Simulation summary

[PET-OMat-S (machine-learned potential)] SrCoS2O8 (C2/m): compression modulus = 54 GPa
[DFT (r2SCAN)] BaCd2N2 (P-3m1): highest Γ-point phonon frequency of the simulation cell = 443.6 1/cm
[BLYP] Y2NO (C2/m): near-Fermi-level density of states (DOS, window half-width ≈ 0.4 eV) = 0.273 states/eV per atom
[optB88-vdW] As4Se3SCl4 (Cm) (remark: doubtful: it includes the strain energy of another functional's geometry): mixing enthalpy with respect to P21/m AsSCl and P21/m AsSeCl = 8.936 meV atom⁻¹